{"formula": "Ru(0001) with no preadsorbed species", "case": "band of the scissor of CH2 bonded to N and Ru (mixed with the umbrella of CH3 bonded to N; one mode per cell) at the reacting site after the step NMe2* → MeN=CH2* + H* (earlier: NMe2 is adsorbed alone), supercell cross-section 1.0 nm²", "xc": "GGA-PBEsol", "remark": "such values missed their lab check in r2SCAN+rVV10; the product may have lower forms", "band position (harmonic approximation) [1/cm]": 1375}